Calculated properties

diamond cubic silicon, C at a substitutional site paired with N at a substitutional site (C_{Si}–N_{Si}), charge 0, spin 1/2, about C3v symmetry, nucleus: N with 3 Si at 1.83 Å, part of the defect, 3.56 Å from the atom with the most spin by DD-PBE0 on HSE06 geometries (remark: sensitive to the k-mesh; rough, as it's sensitive to the k-mesh) → isotropic ¹⁴N hyperfine coupling a 5.42 MHz, axial ¹⁴N hyperfine coupling b (A∥ = a + 2b) 0.08 MHz
beta-silicon nitride [P63/m, No. 176], Si-on-N antisite paired with the N vacancy (Si_{N}–V_{N}), charge +1, spin 1/2, on the N site with 3 Si at a mean 1.73 Å and the N site with 3 Si at a mean 1.74 Å, about C1 symmetry, nucleus: N with 3 Si at 1.74 to 1.79 Å, 4.32 Å from the atom with the most spin by r²SCAN on HSE06 geometries (remark: in a test radical the isotropic part was over 25% off the all-electron value) → isotropic ¹⁴N hyperfine coupling a 22.3 MHz, axial ¹⁴N hyperfine coupling b (A∥ = a + 2b) 2.16 MHz
cubic indium oxide, Ge on the In site paired with N on the O site (Ge_{In}–N_{O}), charge +3, spin 1/2, on the In site with 6 O at a mean 2.19 Å, about C1 symmetry, nucleus: N with 1 O at 1.35 Å and 1 Ge at 1.87 Å, part of the defect and with the most spin by PBEsol on HSE06 geometries → isotropic ¹⁴N hyperfine coupling a 19.3 MHz, axial ¹⁴N hyperfine coupling b (A∥ = a + 2b) 31.9 MHz, net spin on the atom (in its Voronoi cell) 0.636 electrons
wurtzite gallium nitride [P63mc, No. 186], Li on the Ga site (Li_{Ga}), charge -1, spin 1/2, about C3v symmetry, nucleus: N with 3 Ga at 1.94 Å, with the most spin by HSE06 → isotropic ¹⁴N hyperfine coupling a 30.0 MHz, axial ¹⁴N hyperfine coupling b (A∥ = a + 2b) 36.6 MHz, quadrupole coupling eQVzz/h of ¹⁴N 4.31 MHz, field-gradient asymmetry η 0.00, net spin on the atom (in its Voronoi cell) 0.789 electrons, net s spin on the atom (in its PAW sphere) 0.021 electrons
cubic diamond (carbon), N at a substitutional site paired with the H interstitial (N_{C}–H_{i}), charge +1, spin 1/2, about C3v symmetry, nucleus: N with 1 H at 1.07 Å and 3 C at 1.49 Å, part of the defect, 2.27 Å from the atom with the most spin by DD-PBE0 on HSE06 geometries → isotropic ¹⁴N hyperfine coupling a 54.3 MHz, axial ¹⁴N hyperfine coupling b (A∥ = a + 2b) 15.6 MHz, quadrupole coupling eQVzz/h of ¹⁴N -2.65 MHz, net spin on the atom (in its Voronoi cell) 0.223 electrons
w-aluminum nitride, C on the N site (C_{N}), charge +1, spin 1, about C1 symmetry, nucleus: N with 4 Al at 1.87 to 1.90 Å, 3.05 Å from the atom with the most spin by PBEsol on HSE06 geometries → isotropic ¹⁴N hyperfine coupling a 1.43 MHz, axial ¹⁴N hyperfine coupling b (A∥ = a + 2b) 1.81 MHz, quadrupole coupling eQVzz/h of ¹⁴N 0.37 MHz, net spin on the atom (in its Voronoi cell) 0.068 electrons
sinoite (disilicon dinitride oxide), B on the Si site paired with the O vacancy (B_{Si}–V_{O}), charge 0, spin 1/2, about C1 symmetry, nucleus: N with 3 Si at 1.72 to 1.74 Å, 1.74 Å from the atom with the most spin by r²SCAN on HSE06 geometries (remark: in a test radical the isotropic part was over 25% off the all-electron value) → isotropic ¹⁴N hyperfine coupling a 29.6 MHz, axial ¹⁴N hyperfine coupling b (A∥ = a + 2b) 4.61 MHz
baddeleyite-type hafnium oxide, C on the O site paired with N on the O site (C_{O}–N_{O}), charge 0, spin 1/2, on the O site with 4 Hf at a mean 2.20 Å and the O site with 3 Hf at a mean 2.08 Å, about C1 symmetry, nucleus: N with 1 C at 1.46 Å and 4 Hf at 2.09 to 2.55 Å, part of the defect, 1.46 Å from the atom with the most spin by PBEsol on HSE06 geometries (remark: this charge is never the stable one) → isotropic ¹⁴N hyperfine coupling a 0.98 MHz, axial ¹⁴N hyperfine coupling b (A∥ = a + 2b) 7.56 MHz, quadrupole coupling eQVzz/h of ¹⁴N 2.39 MHz, net spin on the atom (in its Voronoi cell) 0.162 electrons
h-boron nitride, C on the B site (C_{B}), at the measured lattice, charge 0, spin 1/2, about C3v symmetry, nucleus: N with 1 C at 1.41 Å and 2 B at 1.45 Å, 1.41 Å from the atom with the most spin, mean of 3 alike by PBEsol on HSE06 geometries → isotropic ¹⁴N hyperfine coupling a -3.97 MHz, axial ¹⁴N hyperfine coupling b (A∥ = a + 2b) 1.52 MHz, quadrupole coupling eQVzz/h of ¹⁴N 2.15 MHz, net spin on the atom (in its Voronoi cell) 0.036 electrons
4H-silicon carbide [P63mc, No. 186], N interstitial paired with the O interstitial (N_{i}–O_{i}), 4H polytype, charge 0, spin 1/2, about Cs symmetry, nucleus: N with 1 C at 1.35 Å and 2 Si at 1.72 to 1.83 Å, part of the defect and with the most spin by HSE06 (remark: this charge is never the stable one) → isotropic ¹⁴N hyperfine coupling a 14.2 MHz, axial ¹⁴N hyperfine coupling b (A∥ = a + 2b) 20.0 MHz, quadrupole coupling eQVzz/h of ¹⁴N -1.19 MHz, field-gradient asymmetry η 0.33, net spin on the atom (in its Voronoi cell) 0.370 electrons, net s spin on the atom (in its PAW sphere) 0.010 electrons
quartz (silica) [P3221, No. 154], N on the O site (N_{O}), charge 0, spin 1/2, about C1 symmetry, nucleus: N with 2 Si at 1.70 to 1.71 Å, part of the defect and with the most spin by DD-PBE0 on HSE06 geometries → isotropic ¹⁴N hyperfine coupling a 26.7 MHz, axial ¹⁴N hyperfine coupling b (A∥ = a + 2b) 40.4 MHz, quadrupole coupling eQVzz/h of ¹⁴N 5.96 MHz, net spin on the atom (in its Voronoi cell) 0.901 electrons
InGaZnO4 [P2/m], N on O's site, Ga and Zn ordered in rows, charge +1, spin 1, on the O site with 2 Ga and 2 Zn at a mean 1.99 Å, about Cs symmetry, nucleus: N with 1 Ga at 1.95 Å and 2 Zn at 2.04 to 2.05 Å, part of the defect and with the most spin by r²SCAN on HSE06 geometries (remark: this charge is never the stable one; in a test radical the isotropic part was over 25% off the all-electron value) → isotropic ¹⁴N hyperfine coupling a 40.4 MHz, axial ¹⁴N hyperfine coupling b (A∥ = a + 2b) -16.9 MHz